Calculated properties

Within a mean-field microkinetic model on RPBE//rev-vdW-DF2 (worse than guessing on published processes), thermal ALD of Ru on Ru(10-15) using (ethylbenzene)(1,3-cyclohexadiene)Ru(0) followed by H<sub>2</sub> (doses: 10 Pa for 2 s then 100 Pa for 10 s, with 5 s purges, PhEt: ethylbenzene, chd: 1,3-cyclohexadiene) (remark: this model missed its lab check; every site acts as a step edge in the model; the precursor already loosens a ligand as it lands; the model has no sink for the precursor's carbon, so any that stays limits growth; unlimited, CVD-like growth from an endless supply of gas, with solid C favoured; not yet steady) is found to have a net Ru deposition per ALD cycle at 400 °C of 610 atoms/nm².